DFT results

reaction Co(CH3C(CH2)CH3)Cl* → CoCl* + CH3C(CH2)CH3* on Al/Co-terminated CoAl(110)
functional: harmonic transition-state theory on r2SCAN+rVV10//rev-vdW-DF2
remark: the same calculation in rev-vdW-DF2 missed its lab check on barriers; the energy of spin polarization is rev-vdW-DF2's; the program warned about an electronic state; the saddle has no imaginary mode on a rigid slab; may be too high, as its change with spin is borrowed; the slab's lower magnetic state isn't used
log10 of the reverse reaction rate per site in s⁻¹ at unit coverages and 300 °C: 4.2

dissociation of Mo(HN(CH3)2)(NH)* into Mo(NH)* and HN(CH3)2* on Mo/N-terminated β-Mo2N(001)
functional: harmonic transition-state theory on rev-vdW-DF2
remark: this method missed its lab check on barriers; the program warned about an electronic state
log10 of the reverse reaction rate per site in s⁻¹ at unit coverages and 300 °C: 4.9

splitting of surface-bound SiCl3N(CH3)2 into surface-bound SiCl2N(CH3)2 and one chlorine adatom on the silicon/titanium-terminated (131) face of C54 TiSi2 (a-axis shortest, c-axis longest)
functional: harmonic transition-state theory on RPBE//rev-vdW-DF2
log10 of the reverse reaction rate per site in s⁻¹ at unit coverages and 300 °C: -8.7
reactive sticking coefficient at 300 °C (log10): -11.5

surface reaction SiI2CH3* → CH3* + SiI2* on the Si termination of TiSi(210) indexed with b < c < a
functional: harmonic transition-state theory on optB88-vdW//rev-vdW-DF2
remark: the same calculation in rev-vdW-DF2 missed its lab check on barriers; a bond is so stretched that an adsorbate may be little more than its pieces; further bonds break past the saddle
log10 of the reverse reaction rate per site in s⁻¹ at unit coverages and 300 °C: 3.3

CCCC* → CCC* + C* step on the tetragonal MoSi2(112) surface with Si termination
functional: harmonic transition-state theory on RPBE//rev-vdW-DF2
remark: the surface itself rearranges
log10 of the reverse reaction rate per site in s⁻¹ at unit coverages and 300 °C: 0.8

loss of one H atom from adsorbed HCHO to the surface, forming HCO* and H*, on Al-terminated Al3Ta(110)
functional: harmonic transition-state theory on r2SCAN+rVV10//rev-vdW-DF2
remark: the same calculation in rev-vdW-DF2 missed its lab check on barriers; a lower minimum than the products' lies just after the saddle
log10 of the reverse reaction rate per site in s⁻¹ at unit coverages and 300 °C: 12.1

conversion of surface-bound SiCl2N(C(CH3)(NCH(CH3)2))(CH(CH3)2) to surface-bound SiClN(C(CH3)(NCH(CH3)2))(CH(CH3)2) plus one chlorine adatom on the nickel/silicon-terminated (111) face of NiSi
functional: harmonic transition-state theory on optB88-vdW//rev-vdW-DF2
remark: the same calculation in rev-vdW-DF2 missed its lab check on barriers; the surface itself rearranges; the barrier may be too low, as DFT didn't follow the whole path
log10 of the reverse reaction rate per site in s⁻¹ at unit coverages and 300 °C: 3.9

MoO2(a) → MoO(a) + O(a) on the Mo(110) surface with a preadsorbed oxygen density of 10.7 atoms/nm², simulation cell of 1.12 nm² in the surface plane
functional: harmonic transition-state theory on r2SCAN+rVV10//rev-vdW-DF2
remark: the same calculation in rev-vdW-DF2 missed its lab check on clean surfaces' barriers; the layer rearranges into a higher form than its reference, and a lower one may exist; an adsorbed state may be short-lived; the layer has a lower arrangement that the search missed; the barrier may be too high, as the path starts above the reactants' lowest state; the saddle has no imaginary mode on a rigid slab; the barrier may be too low, as DFT didn't follow the whole path
log10 of the reverse reaction rate per site in s⁻¹ at unit coverages and 300 °C: -1.2

reaction Ir(CH2CHCH2)2* + H* → Ir(CH2CHCH2)* + CH3CHCH2* on the Al/Ir-terminated IrAl(110) surface
functional: harmonic transition-state theory on rev-vdW-DF2
remark: this method missed its lab check on barriers; the path may not begin at the reactant's pose
log10 of the reverse reaction rate per site in s⁻¹ at unit coverages and 300 °C: 5.3

surface reaction SiH4_ads → SiH3_ads + H_ads on Rh(111) with 4.0 × 10¹⁴ cm⁻² of preadsorbed Cl, simulation cell of 1.01 nm² in the surface plane
functional: harmonic transition-state theory on rev-vdW-DF2
remark: this method missed its lab check on clean surfaces' barriers; an adsorbed state may be short-lived; no saddle was found on the path; further bonds break past the saddle
log10 of the reverse reaction rate per site in s⁻¹ at unit coverages and 300 °C: -1.8

reaction Ru(cymene)(chd)* → Ru(cyclo[CH2CHCHCHCHCH])(cymene)* + H* on Ru(0001), chd: 1,3-cyclohexadiene, cymene: p-cymene
functional: harmonic transition-state theory on RPBE//rev-vdW-DF2
log10 of the reverse reaction rate per site in s⁻¹ at unit coverages and 300 °C: 0.7
reactive sticking coefficient at 300 °C (log10): -14.6

the reaction Co(EtCp)2* + O* → Co(cyclo[C(CHCH3)CHCHCHCH])(EtCp)* + OH* on Co(0001)
functional: harmonic transition-state theory on r2SCAN+rVV10//rev-vdW-DF2
remark: the same calculation in rev-vdW-DF2 missed its lab check on barriers; its magnetic state may differ from rev-vdW-DF2's; no saddle, and the path may rise further
log10 of the reverse reaction rate per site in s⁻¹ at unit coverages and 300 °C: -2.4

the reaction CH2C* → CH2* + C* on Al/Sc-terminated Al3Sc(111)
functional: harmonic transition-state theory on optB88-vdW//rev-vdW-DF2
remark: the same calculation in rev-vdW-DF2 missed its lab check on barriers; an adsorbed atom has sunk below the surface
log10 of the reverse reaction rate per site in s⁻¹ at unit coverages and 300 °C: -6.1

CH3CH2CH3(ads) → CH3CH2CH2(ads) + H(ads) on Si-terminated IrSi(011) (axes b < a < c)
functional: harmonic transition-state theory on RPBE//rev-vdW-DF2
log10 of the reverse reaction rate per site in s⁻¹ at unit coverages and 300 °C: 0.4
reactive sticking coefficient at 300 °C (log10): -15.7

loss of one F atom from adsorbed PF3 to the surface, forming PF2* and F*, on Si-terminated NiSi2(111)
functional: harmonic transition-state theory on RPBE//rev-vdW-DF2
log10 of the reverse reaction rate per site in s⁻¹ at unit coverages and 300 °C: -3.2
reactive sticking coefficient at 300 °C (log10): -12.2

reaction ring-C6* → chain-C6* on Ru/Si-terminated CsCl-type RuSi(110), chain-C6: a chain of bare carbon atoms, ring-C6: a ring of bare carbon atoms
functional: harmonic transition-state theory on optB88-vdW//rev-vdW-DF2
remark: the same calculation in rev-vdW-DF2 missed its lab check on barriers
log10 of the reverse rate coefficient in s⁻¹ at 300 °C: -2.7

the reaction H2O* + I* → HI* + OH* on Si-terminated MnP-type RhSi(011) (axes b < a < c)
functional: harmonic transition-state theory on optB88-vdW//rev-vdW-DF2
remark: the same calculation in rev-vdW-DF2 missed its lab check on barriers; the saddle is mainly another motion than the bond's breaking
log10 of the reverse reaction rate per site in s⁻¹ at unit coverages and 300 °C: 11.3

splitting of an adsorbed Si2Cl6 molecule into 2 SiCl3 adspecies on Co/Si-terminated CoSi(100)
functional: harmonic transition-state theory on RPBE//rev-vdW-DF2
log10 of the reverse reaction rate per site in s⁻¹ at unit coverages and 300 °C: -4.1
reactive sticking coefficient at 300 °C (log10): -10.3

reaction of adsorbed H2O with adsorbed Cl to form adsorbed HCl and adsorbed OH on the Si-terminated (112) surface of WSi2 in the tetragonal structure
functional: harmonic transition-state theory on RPBE//rev-vdW-DF2
log10 of the reverse reaction rate per site in s⁻¹ at unit coverages and 300 °C: 10.6

reaction Al(C2H5)2* + CuI* → Al(C2H5)2I* + Cu* on the Al-terminated θ-CuAl2(001) surface
functional: harmonic transition-state theory on r2SCAN+rVV10//rev-vdW-DF2
remark: the same calculation in rev-vdW-DF2 missed its lab check on barriers; the surface itself rearranges
log10 of the reverse reaction rate per site in s⁻¹ at unit coverages and 300 °C: 5.3

the reaction Ru(C2H5)Cl3* → Ru(C2H4)Cl3* + H* on Al-terminated RuAl(100)
functional: harmonic transition-state theory on rev-vdW-DF2
remark: this method missed its lab check on barriers; the program warned about an electronic state
log10 of the reverse reaction rate per site in s⁻¹ at unit coverages and 300 °C: 0.0

I abstraction from SiI3N(C(CH3)(NCH3))(CH3)* by the Si-terminated CoSi2(111) surface to give SiI2N(C(CH3)(NCH3))(CH3)* and I*
functional: harmonic transition-state theory on r2SCAN+rVV10//rev-vdW-DF2
remark: the same calculation in rev-vdW-DF2 missed its lab check on barriers
log10 of the reverse reaction rate per site in s⁻¹ at unit coverages and 300 °C: -11.9
reactive sticking coefficient at 300 °C (log10): -3.5

Si3H8(a) → SiH3SiH2(a) + SiH3(a) at the Si-terminated Mo5Si3(110) surface
functional: harmonic transition-state theory on optB88-vdW//rev-vdW-DF2
remark: the same calculation in rev-vdW-DF2 missed its lab check on barriers; it probably has a faster way to split; only an estimate, as no saddle converged; a reactant or product has no intact minimum
log10 of the reverse reaction rate per site in s⁻¹ at unit coverages and 300 °C: -6.4

the reaction Cu(CF3C(O)CC(CF3)O)(vtms)* → Cu(vtms)* + CF3C(O)CC(CF3)O* on Cu(111), vtms: vinyltrimethylsilane, SiC5H12
functional: harmonic transition-state theory on r2SCAN+rVV10//rev-vdW-DF2
remark: the same calculation in rev-vdW-DF2 missed its lab check on barriers; a lower minimum than the products' lies just after the saddle; no saddle was found on the path
log10 of the reverse reaction rate per site in s⁻¹ at unit coverages and 300 °C: 13.1

loss of one I atom from adsorbed SiI2 to the surface, forming SiI* and I*, on Si-terminated NbSi2(10-12)
functional: harmonic transition-state theory on optB88-vdW//rev-vdW-DF2
remark: the same calculation in rev-vdW-DF2 missed its lab check on barriers; a pose with a barely broken bond is lower
log10 of the reverse reaction rate per site in s⁻¹ at unit coverages and 300 °C: 4.5

surface reaction SiH2CH3_ads → SiHCH3_ads + H_ads on single-crystal W(110)
functional: harmonic transition-state theory on rev-vdW-DF2
remark: this method missed its lab check on barriers
log10 of the reverse reaction rate per site in s⁻¹ at unit coverages and 300 °C: 9.1

the reaction Ta(CH3)2Cl* → Ta(CH3)2* + Cl* on Si-terminated TaSi2(10-12)
functional: harmonic transition-state theory on RPBE//rev-vdW-DF2
log10 of the reverse reaction rate per site in s⁻¹ at unit coverages and 300 °C: 9.2

SiCl2I2(ads) → SiClI2(ads) + Cl(ads) on Si-terminated PtSi(011) (axes b < a < c)
functional: harmonic transition-state theory on rev-vdW-DF2
remark: this method missed its lab check on barriers; a bond is so stretched that an adsorbate may be little more than its pieces; further bonds break past the saddle
log10 of the reverse reaction rate per site in s⁻¹ at unit coverages and 300 °C: -6.5

reaction Ta(N(CH3)2)5* → Ta(N(CH3)2)4* + N(CH3)2* on N-terminated ε-TaN(10-11)
functional: harmonic transition-state theory on rev-vdW-DF2
remark: this method missed its lab check on barriers; no saddle, as the path falls straight to the products
log10 of the reverse reaction rate per site in s⁻¹ at unit coverages and 300 °C: -9.3
reactive sticking coefficient at 300 °C (log10): 0.0

elementary step AlHF2* → AlHF* + F* at the Al/Rh-terminated (110) surface of RhAl
functional: harmonic transition-state theory on r2SCAN+rVV10//rev-vdW-DF2
remark: the same calculation in rev-vdW-DF2 missed its lab check on barriers; a bond is so stretched that an adsorbate may be little more than its pieces
log10 of the reverse reaction rate per site in s⁻¹ at unit coverages and 300 °C: 10.0

reaction Hf(N(CH3)2)3(NH2)* → Hf(N(CH3)2)3* + NH2* on Hf/N-terminated HfN(100)
functional: harmonic transition-state theory on RPBE//rev-vdW-DF2
remark: the program warned about an electronic state
log10 of the reverse reaction rate per site in s⁻¹ at unit coverages and 300 °C: 9.5

AlH(CH3)2Cl* + TiCl3* → Al(CH3)2Cl* + TiHCl3* on Al3Ti(110) (Al termination)
functional: harmonic transition-state theory on optB88-vdW//rev-vdW-DF2
remark: the same calculation in rev-vdW-DF2 missed its lab check on barriers; an adsorbate has partly split; further bonds break past the saddle
log10 of the reverse reaction rate per site in s⁻¹ at unit coverages and 300 °C: 5.4